Calculated properties

| Crystal | System | Functional | Remark | Average electrostatic potential at the top-layer atoms relative to the bottom-layer atoms [mV] |
|---|---|---|---|---|
| bilayer of BiTeI (Te-Bi-I from the bottom) on BiTeI (I-Bi-Te from the bottom) in AcB CaB stacking | sites lettered from the bottom, anions in capitals | HSE06 on r2SCAN+rVV10 geometries | not checked against measurements | -37.4 |
| a bilayer of GaSe-type GaInTe2 (Te-In-Ga-Te from the bottom) on GaSe-type GaInTe2 (Te-Ga-In-Te from the bottom) in AbbA BccB stacking | sites lettered from the bottom, anions in capitals | rev-vdW-DF2 with spin-orbit coupling | not checked against measurements | -36.9 |